Relaxed structures from a DFT study of these cases:
- solid Ti(OCH2tBu)2(C6H6NO)2 (C6H6NO has SMILES [O-]Cc1ccccn1); molecular crystal
- gaseous Ti(OCH2tBu)2(C6H6NO)2 (C6H6NO has SMILES [O-]Cc1ccccn1)

They can include metastable forms, forms that only their symmetry keeps from distorting, and reference structures, such as a clean host or a free molecule. Many lattices were held, and may come from another functional.

The crystal (TiC22H34N2O4), relaxed in rev-vdW-DF2 with the lattice free:
{"group": "Cc", "cell": {"a": 10.13, "b": 22.701, "c": 9.938, "beta": 90.56}, "sites": [["C", "4a", 0.0341, 0.4346, 0.6829], ["C", "4a", 0.0416, 0.2924, 0.2565], ["C", "4a", 0.044, 0.0472, 0.6202], ["C", "4a", 0.0867, 0.1665, 0.9144], ["C", "4a", 0.0979, 0.1418, 0.043], ["C", "4a", 0.116, 0.4684, 0.9096], ["C", "4a", 0.1255, 0.3373, 0.213], ["C", "4a", 0.1464, 0.2891, 0.4652], ["C", "4a", 0.1476, 0.4309, 0.7859], ["C", "4a", 0.1581, 0.1341, 0.5165], ["C", "4a", 0.1622, 0.3659, 0.8276], ["C", "4a", 0.173, 0.0691, 0.5579], ["C", "4a", 0.1739, 0.2109, 0.8787], ["C", "4a", 0.1949, 0.1626, 0.131], ["C", "4a", 0.2044, 0.0317, 0.4341], ["C", "4a", 0.2226, 0.3582, 0.3009], ["C", "4a", 0.2337, 0.3335, 0.4295], ["C", "4a", 0.2767, 0.4527, 0.7238], ["C", "4a", 0.2787, 0.2075, 0.0875], ["C", "4a", 0.2866, 0.0654, 0.6607], ["C", "4a", 0.3865, 0.2351, 0.1721], ["C", "4a", 0.4338, 0.2351, 0.6719], ["H", "4a", 0.0114, 0.1527, 0.8417], ["H", "4a", 0.0164, 0.4806, 0.6526], ["H", "4a", 0.0216, 0.0712, 0.7138], ["H", "4a", 0.0238, 0.4536, 0.9572], ["H", "4a", 0.0299, 0.1074, 0.0761], ["H", "4a", 0.0512, 0, 0.1455], ["H", "4a", 0.0561, 0.409, 0.5914], ["H", "4a", 0.0679, 0.3513, 0.8742], ["H", "4a", 0.1033, 0.4848, 0.382], ["H", "4a", 0.1187, 0.3541, 0.1101], ["H", "4a", 0.124, 0.0347, 0.3589], ["H", "4a", 0.1429, 0.1611, 0.6082], ["H", "4a", 0.1513, 0.2679, 0.5639], ["H", "4a", 0.169, 0.2321, 0.7801], ["H", "4a", 0.1774, 0.3389, 0.7359], ["H", "4a", 0.1963, 0.4654, 0.985], ["H", "4a", 0.2017, 0.1458, 0.2338], ["H", "4a", 0.2174, 0.0151, 0.9616], ["H", "4a", 0.2524, 0.1488, 0.4698], ["H", "4a", 0.2647, 0.0909, 0.7524], ["H", "4a", 0.2695, 0.4999, 0.6982], ["H", "4a", 0.2905, 0.3925, 0.2677], ["H", "4a", 0.2965, 0.0466, 0.3863], ["H", "4a", 0.2992, 0.4286, 0.6304], ["H", "4a", 0.3043, 0.0194, 0.691], ["H", "4a", 0.309, 0.3472, 0.5022], ["H", "4a", 0.3473, 0.2459, 0.2732], ["H", "4a", 0.3555, 0.2014, 0.6546], ["H", "4a", 0.3599, 0.4466, 0.7947], ["H", "4a", 0.3792, 0.0827, 0.6182], ["H", "4a", 0.4414, 0.0827, 0.2253], ["H", "4a", 0.4606, 0.4466, 0.0495], ["H", "4a", 0.4648, 0.2014, 0.1894], ["H", "4a", 0.473, 0.246, 0.5708], ["N", "4a", 0.0518, 0.2692, 0.3808], ["N", "4a", 0.2685, 0.2307, 0.9633], ["O", "4a", 0.053, 0.1435, 0.4261], ["O", "4a", 0.2672, 0.3565, 0.9181], ["O", "4a", 0.3832, 0.2852, 0.7349], ["O", "4a", 0.437, 0.2852, 0.1092], ["Ti", "4a", 0.4101, 0.3051, 0.9221]]}

A free molecule (22 C, 34 H, 2 N, 4 O and 1 Ti atoms), relaxed in rev-vdW-DF2:
63
pbc="F F F"
H -3.773 2.027 4.839
H 3.539 -1.815 5.093
H -1.938 3.552 4.033
H 1.743 -3.375 4.267
H -3.976 -0.259 3.823
H 3.792 0.426 3.991
H -0.371 2.698 2.244
H 0.263 -2.6 2.372
H -2.244 -2.101 2.581
H -3.289 -1.415 1.32
H 2.122 2.211 2.592
H 3.225 1.473 1.412
H -0.792 -1.258 -2.576
H -1.485 -2.814 -2.067
H -0.973 -2.582 -3.764
H 0.538 -4.667 -3.57
H 0 -4.878 -1.885
H 1.741 -4.766 -2.26
H 2.736 -2.556 -3.042
H 1.718 -1.095 -3.122
H 1.511 -2.394 -4.33
H -1.628 4.664 -2.541
H -0.365 4.51 -3.787
H 0.094 4.793 -2.089
H 1.584 2.724 -2.113
H 1.151 2.42 -3.821
H 0.914 1.148 -2.587
H -1.569 0.959 -3.243
H -2.587 2.422 -3.274
H -1.303 2.206 -4.494
H 0.242 -3.045 -0.247
H 1.995 -2.908 -0.634
H -0.228 3.031 -0.387
H -1.96 2.877 -0.85
O -1.267 -1.388 0.892
O 1.225 1.426 0.89
O 0.937 -1.144 -0.635
O -0.905 1.115 -0.726
C -3.075 1.698 4.067
C 2.878 -1.52 4.275
C -2.056 2.548 3.624
C 1.881 -2.389 3.822
C -3.189 0.43 3.507
C 3.02 -0.277 3.669
C -1.187 2.089 2.643
C 1.059 -1.974 2.782
C -2.279 0.042 2.52
C 2.158 0.068 2.624
N -1.296 0.859 2.109
N 1.195 -0.767 2.203
C -2.298 -1.293 1.814
C 2.212 1.372 1.863
C -0.725 -2.347 -2.715
C 0.744 -4.378 -2.527
C 1.722 -2.185 -3.268
C -0.62 4.266 -2.743
C 0.855 2.23 -2.776
C -1.564 2.042 -3.435
C 0.984 -2.523 -0.889
C -0.939 2.482 -1.041
C 0.679 -2.855 -2.365
C -0.564 2.751 -2.513
Ti -0.01 0.009 0.441

A free molecule (22 C, 34 H, 2 N, 4 O and 1 Ti atoms), relaxed in rev-vdW-DF2:
63
pbc="F F F"
H 4.112 -2.464 3.598
H -3.14 1.63 4.838
H 2.1 -3.835 2.952
H -1.295 3.144 4.034
H 4.31 -0.122 2.718
H -3.583 -0.501 3.589
H 0.367 -2.779 1.445
H 0.03 2.439 1.999
H 2.549 1.884 1.844
H 3.371 1.241 0.408
H -2.11 -2.261 1.971
H -3.219 -1.371 0.908
H -4.42 2.4 -2.774
H -3.122 1.175 -2.648
H -2.805 2.731 -3.457
H -4.195 4.598 -1.421
H -2.559 4.861 -2.075
H -2.819 4.814 -0.311
H -4.761 2.375 -0.25
H -3.371 2.606 0.845
H -3.508 1.11 -0.122
H 2.569 -4.599 -1.862
H 3.664 -4.142 -3.191
H 1.917 -4.31 -3.498
H 1.893 -1.949 -4.461
H 3.627 -1.719 -4.109
H 2.419 -0.571 -3.46
H 3.364 -0.987 -1.121
H 3.416 -2.644 -0.456
H 4.528 -2.175 -1.77
H -0.828 3.095 -1.907
H -1.058 3.089 -0.137
H 0.309 -2.649 -2.606
H 0.931 -2.98 -0.966
O 1.31 1.352 0.263
O -1.247 -1.406 0.285
O -1.069 1.24 -1.063
O 0.774 -0.987 -1.495
C 3.339 -2.047 2.95
C -2.542 1.363 3.965
C 2.223 -2.812 2.595
C -1.519 2.207 3.522
C 3.451 -0.748 2.465
C -2.79 0.181 3.276
C 1.262 -2.242 1.768
C -0.781 1.83 2.406
C 2.445 -0.246 1.636
C -2.007 -0.129 2.16
N 1.375 -0.986 1.302
N -1.024 0.684 1.743
C 2.449 1.135 1.024
C -2.18 -1.365 1.31
C -3.338 2.254 -2.618
C -3.129 4.367 -1.27
C -3.679 2.197 -0.133
C 2.664 -3.968 -2.762
C 2.612 -1.63 -3.688
C 3.505 -2.047 -1.38
C -1.385 2.603 -1.082
C 1.048 -2.313 -1.848
C -2.895 2.852 -1.277
C 2.469 -2.486 -2.423
Ti -0.021 0.018 -0.179
